r2SCAN on r2SCAN+rVV10 geometries predicts that an F atom (bonded to Cl, and to Hf of the surface) of intact adsorbed ClF3 on HfO2(-111) (monoclinic, hydroxylated, 2.3 terminal OH nm⁻² + 2.3 bridging OH nm⁻²) (coverage 0.76 per nm²) (remark: partly dissociated, with a bond stretched by over 18%; at best metastable, as a reacted form is lower; less sure, as electrons probably drifted into a level that the hole pulls down) has an atoms-in-molecules (AIM) charge on F with the core vacancy present and its charge counted of 0.05 e and a number of electrons gained by the adsorbate on core-hole formation from Bader analysis, which overestimates the charge transfer of 0.40.